r2SCAN predicts that NaLaSn₂O₆ [P4/mmm] has a lattice constant a of 4.025 Å, a lattice constant c of 8.161 Å, a density of 6.220 g/cm³, a mean distance to the nearest neighbour of 2.175 Å and a mean distance from Na to its 12 nearest neighbours of 2.974 Å.